Q: What does r2SCAN meta-GGA give for the Ge 3d core level of ZrGe2 in Cmcm (reference: germanium, in space group 227)?
A: The binding energy E_B (E_F = 0) is 29.08 eV, the core-level ΔE_b is -0.28 eV, the initial-state shift is 0.03 eV and the final-state screening contribution to the chemical shift is -0.31 eV.

Task: estimate the r2SCAN meta-GGA result for the Sc 2p core level of Sc11Ge10 in I4/mmm, #139 (reference: scandium, in space group 194).
Answer: binding energy E_B (E_F = 0) 398.71 eV, core-level ΔE_b 0.41 eV, initial-state shift 0.28 eV and final-state screening contribution to the chemical shift 0.13 eV

Task: estimate the HSE06 hybrid DFT result for the Ta 4f7/2 core level of La3Ta2N6 in I4/mmm, #139.
Answer: binding energy E_B (E_F = 0) 23.85 eV

Task: estimate the r2SCAN meta-GGA result for the C 1s core level of Y3C4 in P4/mnc, #128 (reference: graphite, in space group 194).
Answer: binding energy E_B (E_F = 0) 282.48 eV, core-level ΔE_b -1.92 eV, initial-state shift -0.87 eV and final-state screening contribution to the chemical shift -1.04 eV